Computed values

AuO (C2/c) by r²SCAN → V/N 16.0 Å³/atom
SrGe$_7$N$_{10}$(11$\bar{1}$) surface (Pc) by r²SCAN (remark: may be polar) → surface energy γ 1.62 J/m2
AgCuHgZnBr$_6$ (C2) by DD-r²SCANH with spin-orbit coupling → excess of the smallest direct bandgap over the fundamental bandgap at the DD-r2SCANH level 0.00 eV
GaIrTeO$_6$(110) surface (P4$_2$nm) by r²SCAN → surface energy γ 0.99 J/m2
Pt$_3$HfS$_8$ (P$\bar{3}$m1) by HSE → calculated minimum direct band gap 1.76 eV, calculated band gap including spin-orbit coupling 1.61 eV
Cu2Ta4O11 (Ama2) by r²SCAN → B$_0$ 198 GPa
SrAlGeBO$_6$ (P2$_1$/c) by HSE → calculated energy gap 5.99 eV
TiNb$_2$(310) surface (P2$_1$/m) by r²SCAN+rVV10 → surface energy γ 2.37 J/m2
Pb$_5$Bi$_4$Sn$_2$Te$_{11}$Se$_2$ (P$\bar{1}$), temperature: 300 by Boltzmann equation in PET-MAD, on a structure that the potential relaxed and DFT didn't → mean lattice thermal conductivity κ$_L$ at 300 K (BTE, machine learning potential) 0.69 W/(m·K), κ$_L$ along the highest-κ$_L$ direction (BTE, MLIP, 300 K) 0.77 W/(m·K), κ$_L$ along the lowest-κ direction at 300 K (MLIP, BTE) 0.64 W/(m·K), κ$_L$ anisotropy (max/min) at 300 K from the phonon BTE with an ML potential 1.21, κ$_L$,avg (300 K, isotopically pure, BTE, MLIP) 0.69 W/(m·K), average phonon linewidth as a percentage of frequency at 300 K from a BTE calculation with a machine learning potential (MLP) 5.49 %
TlNbI$_3$Br$_2$Cl(010) surface (P1) by r²SCAN+rVV10 (remark: may be polar) → surface energy γ 0.18 J/m2
Al$_{10}$Si$_2$O$_{19}$ (Pm) by r²SCAN → V/N 11.2 Å³/atom
Fe$_8$NiRh$_3$(111) surface (P4/mmm) by r²SCAN → work function φ 4.06 eV
Cs2ZnSnTe4 (Cc) by HSE → calculated energy gap 1.32 eV
MgGa$_2$GeN$_4$ (I$\bar{4}$2m), temperature: 300 by HSE → largest principal value of the lattice thermal conductivity tensor at 300 K (HSE06, phonon BTE) 93.93 W/(m·K), average isotopically pure lattice thermal conductivity at 300 K (BTE, HSE06) 101.02 W/(m·K), fractional four-phonon scattering rate Γ$_4$/Γ$_{tot}$ of heat-carrying phonons at 300 K from the HSE06 Boltzmann transport equation (BTE) 2.2 %, phonon mean free path at 50% cumulative lattice thermal conductivity at 300 K (BTE, HSE06) 317.1 nm, κ$_L$ along a at 300 K (HSE06, BTE) 92.41 W/(m·K), lattice contribution to the thermal conductivity along b at 300 K (Boltzmann transport, HSE06 hybrid functional) 92.41 W/(m·K)
ordered ZnTe$_{0.8}$S$_{0.2}$ (Imm2) by r²SCAN+rVV10 → V/N 26.2 Å³/atom
ordered HgAs$_{0.75}$P$_{1.25}$ (P1) by r²SCAN+rVV10 → V/N 24.2 Å³/atom
Cu2MgIn2S5 (Cm) by r²SCAN → shear modulus 25 GPa, modulus of elasticity 67 GPa
Sn$_6$ON$_7$ (R3m) by r²SCAN, for the best-conducting or the mean polarisation → ħω at interband Im ε = 1 (best-conducting or mean polarization) 0.53 eV, lowest plasmon energy for the electric field along the most conductive direction or averaged over directions 1.26 eV
ZrMo$_2$O$_8$ (C2/m) by an optimally tuned hybrid with spin-orbit coupling → calculated energy gap 5.19 eV
CsCo$_2$As$_2$ (Amm2) by r²SCAN → formation energy per atom -0.31 eV per atom
Tl$_2$CuCdScTe$_4$ (R3m), temperature: 600, bands: hse06, doping: 19 by Boltzmann transport with scattering in proportion to the density of states (r²SCAN's bands fitted to HSE06's, with spin-orbit coupling) → thermopower at n = 10¹⁹ cm⁻³ and T = 600 K with a scattering rate proportional to the density of states -425 μV K⁻¹, p-type Seebeck coefficient S (10¹⁹ cm⁻³, 600 K, DOS-proportional scattering) 261 μV K⁻¹
AgCr(SeO$_3$)$_2$ (R$\bar{3}$) by r²SCAN → shear modulus 32 GPa, modulus of elasticity 85 GPa
LuSc$_3$Mo$_4$C$_8$ (P3m1) by r²SCAN → formation energy per atom -0.43 eV per atom
LiInP (P$\bar{3}$m1) by ensemble Monte Carlo (on r²SCAN's valleys corrected by HSE06) → electron drift velocity reduction from E$_{peak}$ to 2E_peak 17 %, electron v$_d$,max 1.26 10⁷ cm/s, electric field to reach 90% of the maximum electron drift velocity 77 kV/cm, μ$_e$ along the field (Monte Carlo) 270 cm²/(V s), ensemble-averaged electron energy at a field strength of 100 kV/cm 0.158 eV, electron v$_{avg}$ from x = 0 to 50 nm under an applied field of 100 kV/cm 1.28 10⁷ cm/s